Simulation summary

Ag4AlGa3Te8 in P1, no. 1 was studied in HSE06, where its calculated band gap equals 1.34 eV.
Pb5ZnS3Te3 in P3m1, no. 156 was studied in r²SCANh, where its calculated band gap equals 1.15 eV.
LaInS2 in R-3m (-1.5% biaxial strain in the (0001) plane) was studied in PBEsol, where its calculated band gap equals 1.20 eV.
Within SG4, NbCu2 in I4/mmm (on the lattice of MoCu2) is found to have a calculated band gap of 0.00 eV.
UIrAl in P-62m, no. 189 was studied in HSEsol, where its calculated band gap equals 0.00 eV.
Rb2NaBi in P6_3/mmc, no. 194 (with the lattice vectors of K2NaBi) was studied in HSE06, where its calculated band gap equals 0.51 eV.
Mg2Sc6O in Fm-3m (-1.5% biaxial strain in the (110) plane) was studied in HSE06, where its calculated band gap equals 0.00 eV.
Within HSE06, an atomically thin sheet of Sn2HfS6 is found to have a calculated band gap of 1.93 eV.
Within HSE06, ZrPd5Ga in P4/mmm, no. 123 (ε = +2% along [001], all other strain components zero) is found to have a calculated band gap of 0.00 eV.
Ag2MnF6 in C2/m, no. 12 was studied in HSE06, where its calculated band gap equals 2.71 eV.
MgHgZn2S3Se in Cm, no. 8 was studied in vdW-DF-cx, where its calculated band gap equals 1.06 eV.
Within HSE06, CuFeBr2I2 in P1, no. 1 (biaxial ε∥ = -1%, (001) plane) is found to have a calculated band gap of 2.01 eV.